Calculated properties

When rock salt calcium sulfide is calculated with derived from HSE06, and from the study of doping limits (r2SCAN+rVV10, against HSE06's band edges), the doping-limit window width is 5.38 eV.